Crystal & Symmetry & Method & Effective mass of electrons [mₑ] \\
\hline
C28H29ClCuN3O4 & P1 & r²SCAN+rVV10 & 6.00 \\
CH$_{3}$ON$_{5}$ & #9 & r²SCAN+rVV10 & 4.80 \\
Ca(NH$_{3}$)(H$_{5}$BN)$_{2}$ & #14 & r²SCAN+rVV10 & 1.50 \\
K$_{2}$NaThF$_{8}$ & #47 & r²SCAN & 16.00 \\
C5H4O3N2 & Cmc21 & r²SCAN+rVV10 & 3.70 \\
AuP$_{10}$ & #2 & r²SCAN+rVV10 & 0.78 \\
C$_{10}$H$_{10}$AgClN$_{4}$O$_{4}$S & #18 & r²SCAN+rVV10 & 6.00 \\
Ag2MgCoF6 & P21/c & r²SCAN+U & 0.49 \\
C$_{11}$H$_{11}$ClN$_{2}$O$_{3}$ & #2 & r²SCAN+rVV10 & 5.70 \\
Tl$_{2}$Ca$_{2}$PuO$_{6}$ & #12 & r²SCAN & 3.20 \\
KNdGeS$_{4}$ & #4 & r²SCAN+rVV10 & 1.20 \\
C$_{9}$H$_{12}$N$_{2}$O & #4 & r²SCAN+rVV10 & 3.30 \\
Ba2ThCd2Sb4 & C2/m & r²SCAN+rVV10 & 0.26 \\
Fe$_{2}$HfSnO$_{6}$ & #1 & r²SCAN+U & 0.40 \\
RbTiSeS$_{2}$ & #2 & r²SCAN+rVV10 & 1.80 \\
Tl$_{2}$RaBr$_{8}$ & #12 & r²SCAN+rVV10 & 0.41 \\
RaYCuSe$_{3}$ & #63 & r²SCAN+rVV10 & 0.54 \\
KTlAg$_{2}$Cl$_{6}$ & #146 & r²SCAN+rVV10 & 0.74 \\
Cs2LiBiBr6 & Fm-3m & r²SCAN+rVV10 & 0.53 \\
Cs3KAg2Sb2 & Pm & r²SCAN+rVV10 & 0.50 \\
YBi2O4F & P4/mmm & r²SCAN & 0.29 \\
Li$_{3}$SmY$_{2}$S$_{6}$ & #12 & r²SCAN & 0.49 \\
Rb$_{3}$Pm$_{3}$PaS$_{8}$ & #166 & r²SCAN+rVV10 & 0.80 \\
BaMoF7 & P21/m & r²SCAN+U & 8.90 \\